Computed values

## HfI<sub>4</sub> adsorbed on Cl-terminated Si(100)-(2×1) with one Cl per dimer atom, undissociated, 0.85 molecules/nm²
r2SCAN+rVV10 results
remark: at best metastable, as a reacted form is lower in r2SCAN+rVV10
E<sub>def</sub>(surface): 0.00 eV
adsorbate distortion energy: 0.00 eV
interaction energy of the deformed adsorbate and surface: -0.43 eV
change in nonlocal dispersion energy on adsorption: -0.34 eV
ZPE change on adsorption: 0.00 eV
highest harmonic vibrational frequency of the adsorbate: 219 cm-1

## NMe3 adsorbed on α-quartz SiO2(0001) with 9.7 geminal silanols per nm², undissociated, 0.70 molecules/nm²
r2SCAN+rVV10 results
E<sub>def</sub>(surface): 0.63 eV
adsorbate distortion energy: 0.02 eV
interaction energy of the deformed adsorbate and surface: -1.42 eV
change in nonlocal dispersion energy on adsorption: -0.22 eV

## AlMe2Cl adsorbed on aminated monoclinic HfO2(001), with 3.8 bridging NH2 and 3.8 bridging OH per nm², undissociated, 0.95 molecules/nm²
r2SCAN+rVV10 results
remark: the surface is metastable, as it has a lower form
E<sub>def</sub>(surface): 0.54 eV
adsorbate distortion energy: 0.78 eV
interaction energy of the deformed adsorbate and surface: -3.41 eV
change in nonlocal dispersion energy on adsorption: -0.45 eV

## H<sub>2</sub>S adsorbed on a fluorinated α-Al<sub>2</sub>O<sub>3</sub>(0001) surface bearing 5.1 terminal F/nm² and 5.1 bridging F/nm², undissociated, 0.73 molecules/nm²
r2SCAN+rVV10 results
E<sub>def</sub>(surface): 0.72 eV
adsorbate distortion energy: 0.00 eV
interaction energy of the deformed adsorbate and surface: -1.41 eV
change in nonlocal dispersion energy on adsorption: -0.18 eV
ZPE change on adsorption: 0.10 eV
highest harmonic vibrational frequency of the adsorbate: 2686 cm-1

## COS on an initially clean TiO<sub>2</sub>(101) surface, anatase polymorph, undissociated, 0.86 molecules/nm²
r2SCAN+rVV10 results
E<sub>def</sub>(surface): 0.05 eV
adsorbate distortion energy: 0.01 eV
interaction energy of the deformed adsorbate and surface: -0.56 eV
change in nonlocal dispersion energy on adsorption: -0.19 eV
ZPE change on adsorption: 0.02 eV
highest harmonic vibrational frequency of the adsorbate: 2085 cm-1

## acetic acid/W(110) adsorption system with a clean substrate surface, undissociated, 0.88 molecules/nm²
r2SCAN+rVV10 results
remark: at best metastable, as a reacted form is lower in r2SCAN+rVV10
E<sub>def</sub>(surface): 0.25 eV
adsorbate distortion energy: 3.96 eV
interaction energy of the deformed adsorbate and surface: -6.33 eV
change in nonlocal dispersion energy on adsorption: -0.43 eV

## adsorbed BCl<sub>3</sub> on β-Ga<sub>2</sub>O<sub>3</sub>(010) after fluorination to 2.9 terminal plus 8.7 bridging F per nm², undissociated, 0.73 molecules/nm²
r2SCAN+rVV10 results
remark: the surface is metastable, as it has a lower form
E<sub>def</sub>(surface): 1.32 eV
adsorbate distortion energy: 1.51 eV
interaction energy of the deformed adsorbate and surface: -4.39 eV
change in nonlocal dispersion energy on adsorption: -0.37 eV
ZPE change on adsorption: 0.04 eV
highest harmonic vibrational frequency of the adsorbate: 974 cm-1

## Si(nPr)Cl3 adsorbed on bare Cu(111), coverage 1.14 per nm², intact
r2SCAN+rVV10 results
remark: at best metastable, as a reacted form is lower in r2SCAN+rVV10
E<sub>def</sub>(surface): 0.01 eV
adsorbate distortion energy: 0.02 eV
interaction energy of the deformed adsorbate and surface: -0.75 eV
change in nonlocal dispersion energy on adsorption: -0.55 eV

## ZnMe2 adsorbed on bare NiAl(110), undissociated, 1.08 molecules/nm²
r2SCAN+rVV10 results
remark: at best metastable, as a reacted form is lower in r2SCAN+rVV10
E<sub>def</sub>(surface): 0.01 eV
adsorbate distortion energy: 0.48 eV
interaction energy of the deformed adsorbate and surface: -1.01 eV
change in nonlocal dispersion energy on adsorption: -0.32 eV

## HfBr<sub>4</sub>/β-Mo<sub>2</sub>N(001) adsorption system, bare surface, undissociated, 0.69 molecules/nm²
r2SCAN+rVV10 results
remark: the surface is metastable, as it has a lower form
E<sub>def</sub>(surface): 0.58 eV
adsorbate distortion energy: 2.95 eV
interaction energy of the deformed adsorbate and surface: -7.88 eV
change in nonlocal dispersion energy on adsorption: -0.93 eV
ZPE change on adsorption: 0.02 eV
highest harmonic vibrational frequency of the adsorbate: 218 cm-1

## Hf(NEtMe)4 adsorbed on TiN(111), with a full layer of O in the places of the next N, undissociated, 0.68 molecules/nm²
r2SCAN+rVV10 results
remark: an idealized termination; a bond of the surface opens
E<sub>def</sub>(surface): 1.49 eV
adsorbate distortion energy: 0.81 eV
interaction energy of the deformed adsorbate and surface: -4.36 eV
change in nonlocal dispersion energy on adsorption: -0.90 eV